First-principles data

1. 3R-molybdenum disulfide [R3m]: DFT-HSE06 calculated smallest direct gap 2.265 eV